First-principles data

According to PBEsol+DMFT, MoPt2-type VPt2 (Immm) has a maximum PM-phase persistent d-shell moment of 0.318 μ_B, a largest unscreened (instantaneous) d-shell local moment of 1.910 μ_B and an effective mass enhancement of 1.268.